With HSEsol, we obtain for a 2D slab of monoclinic Sb4STe5 [Cm, no. 8] (3 layers) (remark: doubtful) an ionization potential of 4.51 eV.